Simulation summary

HfSeI (No. 131), (110) face | r²SCAN+rVV10 | surface energy 0.48 J/m2